Computed values

[r2SCAN+rVV10//rev-vdW-DF2] CH2CHCH2O(a) → CH2CHCHO(a) + H(a) on the Ru(0001) facet (remark: not checked against measurements): ΔE of reaction with adsorbates at infinite separation = -0.48 eV
[rev-vdW-DF2] CH3CCCCH3(a) → CH3CCCCH2(a) + H(a) on the Mo(110) facet (remark: not checked against measurements): ΔE of reaction with adsorbates at infinite separation = -0.10 eV